{"compound": "bare (100) face of TiN", "system": "MoCl5 adsorbed on a full inhibitor layer of 2,2,6,6-tetramethyl-3,5-heptanedione (enol) (bound by Hthd → C11H19O2* + ½ H2; 1.7 per nm²), slab cell with a surface area of 1.78 nm²", "method": "r2SCAN+rVV10", "minimum Cl(molecule)–Ti(surface) distance [Å]": 2.37, "precursor Mo height above the top non-hydrogen atom of the undisturbed layer [Å]": -3.3, "total Bader charge of the adsorbed molecule [e]": -1.60}